{"formula": "In3Ga3AlBN8", "sg": "#8", "xc": "r2SCAN+rVV10", "hole mass (harmonic mean over directions) [m_e]": 0.380}
{"formula": "MgZnSe2", "sg": "#160", "xc": "PBEsol", "hole mass (harmonic mean over directions) [m_e]": 0.299}
{"formula": "SnSiS2Se2", "sg": "#6", "xc": "r2SCAN+D3(BJ)", "hole mass (harmonic mean over directions) [m_e]": 0.588}
{"formula": "LiLa2TaO6", "sg": "P21/c", "xc": "PBEsol", "remark": "doubtful", "hole mass (harmonic mean over directions) [m_e]": 1.465}
{"formula": "rhombohedral boron nitride", "case": "2D slab, 1-layer", "xc": "LDA", "hole mass (harmonic mean over directions) [m_e]": 0.615}
{"formula": "CdAsSe3", "sg": "#148", "xc": "rVV10", "remark": "doubtful", "hole mass (harmonic mean over directions) [m_e]": 0.652}
{"formula": "BiSbSe2I2", "sg": "P21/m", "xc": "PBE+D3(BJ)", "hole mass (harmonic mean over directions) [m_e]": 1.125}
{"formula": "LiAgBi2I8", "sg": "C2/m", "xc": "r2SCAN", "hole mass (harmonic mean over directions) [m_e]": 1.101}
{"formula": "Y3TlZnAs4", "sg": "P-43m", "xc": "rev-vdW-DF2", "hole mass (harmonic mean over directions) [m_e]": 0.786}
{"formula": "Ge2Sn3SiN8", "sg": "#6", "xc": "PBEsol", "remark": "doubtful", "hole mass (harmonic mean over directions) [m_e]": 3.394}
{"formula": "Al8N2As4SbP", "sg": "Fmm2", "xc": "TPSS", "hole mass (harmonic mean over directions) [m_e]": 0.295}
{"formula": "BaSrTiSnO6", "sg": "#82", "xc": "PBE", "remark": "doubtful", "hole mass (harmonic mean over directions) [m_e]": 1.200}
{"formula": "GaAl3PSb2As", "sg": "#6", "xc": "PBE", "remark": "doubtful: the gap is so narrow that the bands may be inverted", "hole mass (harmonic mean over directions) [m_e]": 0.151}
{"formula": "WSSe", "sg": "#160", "xc": "PBE+D3(BJ)", "hole mass (harmonic mean over directions) [m_e]": 0.709}
{"formula": "Ga2SeS", "sg": "C2/m", "xc": "LDA", "hole mass (harmonic mean over directions) [m_e]": 0.294}
{"formula": "Li2TaNbO6", "sg": "#38", "xc": "PBEsol", "hole mass (harmonic mean over directions) [m_e]": 3.184, "shear modulus (Hill average) [GPa]": 15.35, "Young's modulus (Hill average) [GPa]": 43.07, "Poisson's ratio (Hill average)": 0.403, "longitudinal speed of sound in a polycrystal [km/s]": 4.532}
{"formula": "ScGa2PO7", "sg": "Cm", "xc": "LDA", "remark": "doubtful", "hole mass (harmonic mean over directions) [m_e]": 5.046}
{"formula": "In2Ga3AlN6", "sg": "#8", "xc": "RPBE", "hole mass (harmonic mean over directions) [m_e]": 0.403}
{"formula": "TiSiN2O", "sg": "Cc", "xc": "PBEsol", "remark": "doubtful", "hole mass (harmonic mean over directions) [m_e]": 2.220}
{"formula": "InGa3Al2As6", "sg": "#6", "xc": "PBEsol", "hole mass (harmonic mean over directions) [m_e]": 0.102, "energy of mixing from In2AlAs3 and Ga2AlAs3 in the Pm structure [meV/atom]": 8.073}
{"formula": "Bi3SbS4Br4", "sg": "#6", "xc": "PBE+D3(BJ)", "hole mass (harmonic mean over directions) [m_e]": 1.029, "energy of mixing from SbSBr and BiSBr in the Pnma structure [meV/atom]": 0.887}
{"formula": "Ag6AlIn5O12", "sg": "#162", "xc": "PBEsol", "remark": "doubtful", "hole mass (harmonic mean over directions) [m_e]": 2.208}
{"formula": "BaSr2Zr2SnO9", "sg": "#65", "xc": "PBEsol", "remark": "doubtful", "hole mass (harmonic mean over directions) [m_e]": 1.166}
{"formula": "Ga2TeSe", "sg": "Cm", "xc": "PBE+D3(BJ)", "hole mass (harmonic mean over directions) [m_e]": 0.324}
{"formula": "SiGe5N8", "sg": "#166", "xc": "r2SCAN", "hole mass (harmonic mean over directions) [m_e]": 0.768, "energy of mixing from Si3N4 and Ge3N4 in the Fd-3m structure [meV/atom]": 5.793}
{"formula": "LaScTa2O8", "sg": "#21", "xc": "LAK", "remark": "doubtful", "hole mass (harmonic mean over directions) [m_e]": 2.101}
{"formula": "MgTiO3", "sg": "C2/m", "xc": "PBEsol", "hole mass (harmonic mean over directions) [m_e]": 2.157, "shear modulus (Hill average) [GPa]": 68.26, "Young's modulus (Hill average) [GPa]": 179.2, "Poisson's ratio (Hill average)": 0.312, "longitudinal speed of sound in a polycrystal [km/s]": 8.079, "measured": "MgTiO3 (ilmenite structure, R-3): longitudinal speed of sound = 8.38 km/s (polycrystal)"}
{"formula": "Hf3SeS5", "sg": "#157", "xc": "GLLB-SC", "hole mass (harmonic mean over directions) [m_e]": 0.638}
{"formula": "Al2InGa5As8", "sg": "#8", "xc": "r2SCAN", "hole mass (harmonic mean over directions) [m_e]": 0.168, "energy of mixing from In3Ga5As8 and Al3Ga5As8 in the Cm structure [meV/atom]": 1.725}
{"formula": "monoclinic InSe", "sg": "C2/m", "case": "sheet, 2 layers", "xc": "LDA", "hole mass (harmonic mean over directions) [m_e]": 3.304}
{"formula": "Ca2TiSnO6", "sg": "#123", "xc": "rSCAN", "remark": "doubtful", "hole mass (harmonic mean over directions) [m_e]": 1.159}
{"formula": "NaLaHfZrO6", "sg": "#82", "xc": "r2SCAN", "hole mass (harmonic mean over directions) [m_e]": 1.225}